Calculations on AlCl3(ads) → AlCl2(ads) + Cl(ads) on Al-terminated RuAl(100) with rev-vdW-DF2 (remark: this method puts whole depositions too far uphill) yield a reaction energy (each species adsorbed separately) of 0.51 eV.
Calculations on the reaction Ru(tmm)(CO)3 → Ru(tmm)(CO)2* + CO* (Ru(tmm)(CO)3 = tricarbonyl(trimethylenemethane)ruthenium) at a full inhibitor layer of bis(dimethylamino)dimethylsilane (bound by SiMe2(NMe2)2 → SiC6H17N2* + ½ H2; 1.9 per nm²) on clean (0001) surface of ruthenium (cell footprint 1.57 nm²) with rev-vdW-DF2//r2SCAN+rVV10 (remark: not checked against measurements; the inhibitors move aside, over an unknown barrier) yield a reaction energy (from the separated reactants to the adsorbed products) of -1.97 eV.
Calculations on the etch step (*O)2SiF2 + COF2(g) → (*O)SiF3 + *OCOF (COF2 breaking the Si-O back bond) on α-quartz SiO2(0001) with a silanol number of 9.7 OH/nm² (all geminal) (computational cell spanning 1.44 nm² in the surface plane) with HSE06-D3(BJ)//r2SCAN+rVV10 (remark: not checked against measurements; other bonds change too) yield a reaction energy (from the separated reactants to the product, at the best site found) of 0.52 eV.
With RPBE//rev-vdW-DF2, we obtain for the reaction Mo(Cp)* → Mo* + (Cp)* on Mo(111) (remark: this method puts whole depositions too far uphill) a reaction energy (each species adsorbed separately) of 0.70 eV.
With rev-vdW-DF2, we obtain for the reaction SiClN(CH3)2* → N(CH3)2* + SiCl* on Si-terminated PtSi(011) (axes b < a < c) (remark: not checked against measurements) a reaction energy (each species adsorbed separately) of 0.01 eV.
With optB88-vdW//rev-vdW-DF2, we obtain for decomposition of adsorbed Rh(CH2CHCH)(CO)2 to adsorbed Rh(CO)2 and adsorbed CH2CHCH on the Rh(111) surface (remark: this method puts whole depositions too far uphill) a reaction energy (each species adsorbed separately) of 0.12 eV.
Calculations on the splitting of CH2OH* into CH2* and OH* on the CoSi2(111) surface with silicon as the outermost layer with r2SCAN+rVV10//rev-vdW-DF2 (remark: not checked against measurements) yield a reaction energy (each species adsorbed separately) of -1.23 eV.
With r2SCAN+rVV10//rev-vdW-DF2, we obtain for the reaction AlH(N(CH3)3)* → AlH* + N(CH3)3* on Al/Sc-terminated Al3Sc(111) (remark: this method puts whole depositions too far uphill) a reaction energy (each species adsorbed separately) of -0.01 eV.
With optB88-vdW//r2SCAN+rVV10, we obtain for the reaction Ru(tmm)(CO)3 → Ru(tmm)(CO)2* + CO* (Ru(tmm)(CO)3 = tricarbonyl(trimethylenemethane)ruthenium) at a full inhibitor layer of (dimethylamino)trimethylsilane (bound by SiMe3(NMe2) → SiC5H14N* + ½ H2; 2.0 per nm²), less one molecule per cell, on clean (0001) surface of cobalt (cell footprint 1.47 nm²) (remark: not checked against measurements) a reaction energy (from the separated reactants to the adsorbed products) of -3.15 eV.
Calculations on the reaction [C2H3O2]* + Hf(NMe2)4 → NMe2* + [C2H3O2]Hf(NMe2)3 (Hf(NMe2)4 = tetrakis(dimethylamido)hafnium) at a full inhibitor layer of acetic acid (bound by AcOH + NH2* → C2H3O2* + NH3; 4.3 per nm²) on amorphous Si3N4 with surface densities of 4.3 NH2 and 4.3 NH per nm² (cell footprint 1.16 nm²) with HSE06-D3(BJ)//r2SCAN+rVV10 (remark: not checked against measurements; its edge-sharing tetrahedra may be unusually reactive; one patch of a glass that a learned potential made; the slab has a lower form) yield a reaction energy (from the separated reactants to the adsorbed products) of -1.15 eV and a reaction energy (from the separated reactants to the separated products) of -0.54 eV.
Calculations on the reaction [C4H10O3P]H* + Hf(NMe2)4 → [C4H10O3P]Hf(NMe2)3* + HNMe2 (Hf(NMe2)4 = tetrakis(dimethylamido)hafnium) at a full inhibitor layer of butylphosphonic acid (bound by BuPO3H2 → PC4H10O3* + ½ H2; 5.4 per nm²), less one molecule per cell, on clean (110) surface of tungsten (cell footprint 1.48 nm²) with optB88-vdW//r2SCAN+rVV10 (remark: not checked against measurements; a chelated product may be lower; a product has no bond to the surface, and might desorb; the reference layer relaxed to a lower form) yield a reaction energy (from the separated reactants to the adsorbed products) of 0.30 eV.
With optB88-vdW//rev-vdW-DF2, we obtain for the reaction Ni(EtCp)* → Ni* + (EtCp)* on Ni-terminated δ-Ni2Si(100) (axes b < a < c) (remark: this method puts whole depositions too far uphill) a reaction energy (each species adsorbed separately) of 0.22 eV.
Calculations on the reaction O-[C3H9Si]* + MoO2Cl2 → O-MoOCl2(O[C3H9Si])* at a full inhibitor layer of (dimethylamino)trimethylsilane (bound by SiMe3(NMe2) + H* → SiC3H9* + C2H7N; 2.5 per nm²) on OH-terminated amorphous HfO2 (6.7 OH nm⁻²) (cell footprint 1.19 nm²) with rev-vdW-DF2//r2SCAN+rVV10 (remark: not checked against measurements; one patch of a glass that a learned potential made) yield a reaction energy (from the separated reactants to the adsorbed products) of -0.85 eV.
Calculations on the splitting of Al(CH3)3I* into Al(CH3)2I* and CH3* on the Al3Ta(110) surface with aluminum as the outermost layer with r2SCAN+rVV10//rev-vdW-DF2 (remark: this method puts whole depositions too far uphill) yield a reaction energy (each species adsorbed separately) of -0.68 eV.
Calculations on the reaction AlH(iPr-amd)* → Al(iPr-amd)* + H* on Cu(111) (iPr-amd: N,N'-diisopropylacetamidinate) with r2SCAN+rVV10//rev-vdW-DF2 (remark: this method puts whole depositions too far uphill) yield a reaction energy (each species adsorbed separately) of -0.12 eV.
Calculations on the reaction W((CH3)3CN)2(CH3NCH2)(N(CH3)2)* → W((CH3)3CN)2(N(CH3)2)* + CH3NCH2* on Si-terminated tetragonal WSi2(112) with RPBE//rev-vdW-DF2 (remark: this method puts whole depositions too far uphill; the surface itself rearranges) yield a reaction energy (each species adsorbed separately) of -1.08 eV.
With HSE06-D3(BJ)//r2SCAN+rVV10, we obtain for the etch step (*Si)2(*SiH)CH + F2(g) → (*Si)2CHF + *SiHF (F2 breaking the C-Si dimer bond; C in place of the reacting Si atom) on H/Si(100)-(2×1) with H-Si-Si-H dimers (computational cell spanning 1.18 nm² in the surface plane) (remark: not checked against measurements) a reaction energy (from the separated reactants to the product, at the best site found) of -6.33 eV.
With r2SCAN+rVV10//rev-vdW-DF2, we obtain for SiBr3N(CH3)2_ads → SiBr2N(CH3)2_ads + Br_ads on silicon-terminated TiSi2(111) with the C54 structure (remark: not checked against measurements) a reaction energy (each species adsorbed separately) of -1.03 eV.